r²SCAN+rVV10 predicts that the reaction Al-N + NH3 → Al-NH2 + H-N of one molecule with one Al-N bond in amorphous AlN (at one 1.84 Å bond picked as typical, with the attacked Al bonded to 4 N, and the leaving N to 4 Al at angles of 85°, 126° and 129° to the bond) (remark: barely checked against measurements; a learned potential made the glass; other bonds change too; probably about 0.2 eV too low, to judge by coupled cluster on molecules; the search is unsure in glasses with a metal; the attacked bond doesn't fully break; includes a lasting rearrangement of the glass) has a transition state energy E_TS (referenced to the free gas and pristine glass) of 2.98 eV. LAK ΔSCF on r²SCAN geometries gives an O atom (neighbours Zn at 1.97 Å (which has 4 O), In at 2.10 Å (5 O), In at 2.14 Å (5 O), In at 2.62 Å (5 O); 2.54 Å from the defect) at an O vacancy holding two H (charge 0; as two H on metals; the missing O was bonded to 3 In and 1 Zn; nearest metals Zn at 1.9 Å, In at 2.1 Å, In at 2.2 Å, In at 2.7 Å and Zn at 3.2 Å) in amorphous In-Zn-O with In:Zn = 1:1 (remark: not checked against measurements; a learned potential made the glass) an O 1s core-level shift (CLS) from the mean O binding energy in the pristine film of -0.15 eV. HSE06 (relaxed in HSE06) gives H_i defect in amorphous In-Ga-Zn oxide, cation ratio In:Ga:Zn = 1:1:2 (per-site values, averaged) (remark: a learned potential made the glass; not checked against measurements; only 11 of 32 sites gave a value; in r2SCAN it would probably ionise first at some sites; a larger cell would probably lower r2SCAN's barrier at most sites) a min. single-hop energy barrier for hydroxyl formation from H bound to metal, charge state -1 of 1.27 eV. r²SCAN+rVV10 predicts that a 3-atom Mo cluster on bare θ-TaN(0001), ending in Ta (lowest form found, unreacted with the surface) (remark: this method missed its lab check; the program warned about an electronic state; the slab's magnetism may be an artefact) has a binding energy per atom relative to isolated adatoms (positive = bound) of 0.33 eV, an E_(N−1) + E_1 − E_N (adsorbed clusters and isolated adatom) of 0.30 eV, an excess energy per atom relative to the bulk metal of 0.67 eV and a per-atom atomisation energy of the adsorbed cluster into gas-phase atoms, leaving the clean slab of 5.31 eV. r²SCAN+rVV10 gives a surface Si atom (bonded to 2 Si and 3 Ti, and to O of the adsorbate; 0.2 Å below the adsorbate-free surface's top heavy atom) beside reacted O3 (split into 3 × O (on Si and Ti)) on bare C54-TiSi2(001) (coverage 0.64 per nm²) (remark: the thin slab distorts; the surface is metastable, as it has a lower form; other products may be lower) a Si–Si bond length of 2.41 Å, a smallest bonded Si–Ti distance of 2.54 Å, a longest Si–Ti bond of 2.60 Å and a Si(surface)-O(adsorbate) bond distance of 1.74 Å. r²SCAN+rVV10 gives an orthorhombic (Pca2_1) ZrO2(001) ferroelectric capacitor with Ta(110) electrodes at zero bias (8 cation planes thick, bcc Ta strained to fit the film, abrupt single-domain model, polarization counted from cubic fluorite, at the interface that the polarization points toward) (remark: not checked against measurements) an out-of-plane separation Δz between the film's outermost cations and the electrode's terminating plane of 2.66 Å, a buckling of the first electrode layer of 0.67 Å, a net charge of the nearer electrode half by Bader partitioning, normalised to interface area of 0.93 e/nm², an average Bader charge of the film's outermost O atoms of -1.34 e and a maximum protrusion of film oxygen beyond the film's outermost cations of 1.24 Å. r²SCAN-D4//ωB97X-D3(BJ) gives the gas-phase dissociation MoOCl4 → MoCl4 + O (remark: not checked against measurements) a BDE(0 K) of 4.98 eV. PBEsol gives orthorhombic NbPd2 in #71 (remark: not checked against measurements) a ballistic conductance per unit area across the (001) plane of 0.601 ×10¹⁵ S/m², a ballistic conductance per unit area across the (100) plane of 1.11 ×10¹⁵ S/m², a ballistic conductance per unit area across the (010) plane of 0.957 ×10¹⁵ S/m², a ballistic conductance per unit area across the (110) plane of 1.08 ×10¹⁵ S/m², a ballistic conductance per unit area across the (101) plane of 1.08 ×10¹⁵ S/m² and a ballistic conductance per unit area across the (011) plane of 0.901 ×10¹⁵ S/m².